Calculated properties

cubic Mo3Al (No. 223), potassium dopant on an aluminum site, chemical potentials bounded by the elemental phases or spontaneous vacancy formation, competing compounds not considered | optB86b-vdW on r2SCAN geometries (remark: not checked against measurements) | dissolution energy of K from bulk K (Mo-rich) 7.11 eV | dissolution energy of K from bulk K (Al-rich) 8.02 eV
extra Sc atom in organosilicate glass (SiCOH) with one methyl group to each Si, for q = +1, averaged over cells with only the lowest-energy site of each counted | r²SCAN (remark: this method missed its lab check; the glass is a bond-switching model) | separation of the scandium atom from its closest neighbor 1.89 Å
bond-breaking step CH3CH2I* → CH2CH2I* + hydrogen adatom on rhodium (111) with a preadsorbed CO density of 9.9 nm⁻², cell cross-section 1.01 nm^2 | RPBE//rev-vdW-DF2 (remark: the reactant is unbound in this method, so this means little) | activation barrier relative to the adsorbed reactant 1.95 eV
α-cristobalite SiO2(101) with 4.9 single silanols per nm², band of the B-O stretch of O bonded to B and Si (one mode per cell) at the reacting site after the step O-H* + BCl3 → O-BCl2* + HCl, 1.6 nm² cell | rev-vdW-DF2 (remark: such values missed their lab check in r2SCAN+rVV10; the product may have lower forms) | harmonic wavenumber 1337 1/cm
thermal ALD of W on W(110) from WH2Cp2, then O2, then NH3, doses: 10 Pa for 2 s then 100 Pa for 10 s then 100 Pa for 10 s, with 5 s purges | a mean-field microkinetic model on optB88-vdW//rev-vdW-DF2 (worse than guessing on published processes) (remark: this model missed its lab check; the precursor already loosens a ligand as it lands; the model has no sink for the precursor's carbon, so any that stays limits growth; saturation is unsure, as dense layers rebuild the surface; self-limited growth, with solid W17O47 favoured) | net W GPC at 300 °C 1.8 atoms/nm²
hydroxylated rutile SnO2(110) with terminal OH groups at 4.7 per nm² and bridging OH groups at 4.7 per nm², surface Sn atom (bonded to 5 O, and to O of the adsorbate; 1.9 Å below the adsorbate-free surface's top heavy atom) beside the adsorbed product of the step OH* + EtOH → OEt* + H2O, areal coverage of 0.78 per square nanometer | r2SCAN+rVV10 (remark: the product may have lower forms) | length of the shortest tin–oxygen bond 2.07 Å | max. Sn-O bond distance 2.09 Å | distance from surface Sn to the bonded O atom of the adsorbate 2.02 Å
c-indium oxide, yttrium dopant on an indium site, 1 × 10²⁰ cm⁻³ defects in the +2 charge state on C2 indium sites, excluding phonon scattering by free carriers | r2SCAN + T-matrix and Boltzmann transport (remark: this method missed its lab check on dopants that give free carriers) | lattice thermal conductivity κL at 300 K in the mass-only approximation for defect scattering 13.3 W/m-K
reaction 11/3 Al(CH3CH(CH2)CH3)3(g) + 1/2 [NiCl2]2(g) → NiAl3(s) + 2/3 AlCl3(g) + 11 CH3C(CH2)CH3(g) + 11/2 H2(g) | ωB97M-V with measured sublimation enthalpies and rev-vdW-DF2's formation energy of the solid (remark: this method missed its lab check) | reaction enthalpy at 298 K 3.35 eV
zinc-blende gallium arsenide (No. 216), pair made of a carbon dopant on an arsenic site and a missing arsenic atom, charge -1, spin 1/2, about C1 symmetry, nucleus: Ga with 3 As at 2.50 to 2.61 Å and 1 Ga at 2.84 Å, 3.56 Å from the atom with the most spin | PBEsol on HSE06 geometries (remark: this charge is never the stable one) | Voronoi atomic spin population ρ 0.047 electrons
reaction Ir(EtCp)(cod)* → Ir(EtCp)* + cod* on Ir(211) precovered with 7.7 CO per nm², 1.82 nm² cell, cod: 1,5-cyclooctadiene | RPBE//rev-vdW-DF2 (remark: the path may rise further; only an estimate, as no saddle converged) | apparent activation energy relative to the gas-phase reactant 5.40 eV
fluorinated (10-10) facet of wurtzite-phase ZnO carrying 11.9 F per square nanometre, ligand transfer F* + HfCl4 → Cl* + HfFCl3, which hands Cl to a top Zn atom (originally bonded to 4 F and 1 O), 1.34 nm^2 surface supercell | RPBE//r2SCAN+rVV10 (remark: r2SCAN+rVV10 missed its lab check on barriers; a higher saddle may lie on the way; a more strongly bound state lies off this path; the saddle may be that of another motion; the surface is metastable, as it has a lower form) | highest overall barrier between any state and a later state, with the desorption step counted 0.58 eV
CoCl2 adsorbed on Al/Co-terminated CoAl(110) precovered with 14.3 Al per nm², 0.91 nm² cell | rev-vdW-DF2 (remark: this method missed its lab check on clean surfaces; an adsorbed state may be short-lived; it may split as it lands) | E_ads (negative if bound) -4.58 eV
the reaction CH3C(CH3)NH* → CH3C(CH3)N* + H* on Al-terminated Ni2Al3(10-11) | rev-vdW-DF2 (remark: this method missed its lab check; the surface itself rearranges) | activation barrier relative to the adsorbed reactant 1.54 eV | apparent activation energy relative to the gas-phase reactant -0.76 eV
sapphire (alumina), silver interstitial, spin-polarized, total moment 0 μB at charge state +1 and 1 μB at charge state 0 | HSE06 (remark: the same atoms are lower as another defect; one charge is never the lowest (negative U); from an extrapolated curve; such values missed their lab check) | ΔE_rel at q = 0, initial geometry q = +1 1.83 eV | Huang–Rhys factor for lattice relaxation after the charge-state change +1 → 0, evaluated in charge state 0 47
perovskite-phase BaTiO3 with Pb occupying 4 of the Ba sites in 8 formula units, one special quasirandom structure relaxed to zero stress, space group P42mc, pseudocubic a ≤ b ≤ c | PBEsol (remark: the same calculation in r2SCAN+rVV10 missed its lab check; the cell is polar, so this may be a frozen ferroelectric's response) | soft-mode frequency along the a axis 82 1/cm | soft-mode frequency (E ∥ b) 82 1/cm | soft-mode frequency along the c axis 82 1/cm | a-axis soft-mode contribution normalized to the a-axis ionic dielectric constant 0.14 | Δε_soft/ε_ion along b 0.14 | soft-mode fraction of the ionic dielectric constant along c 0.11
cubic IrAl (No. 221), vanadium diffusion via vacancies, replacing iridium, with an iridium-site vacancy as its partner | optB86b-vdW on r2SCAN geometries (remark: the same calculation in r2SCAN missed its lab check; an upper bound) | activation energy of diffusion at a fixed vacancy concentration 4.59 eV